Computed values

| crystal | symmetry | functional | refractive index at 589 nm (at 38° from b) | refractive index at 589 nm (at 28° from a) | refractive index at 589 nm (at 52° from c) |
|---|---|---|---|---|---|
| triclinic RuMo2Se4 | No. 1 | r2SCAN shifted to the HSE06 gap | 3.68 | 3.82 | 3.91 |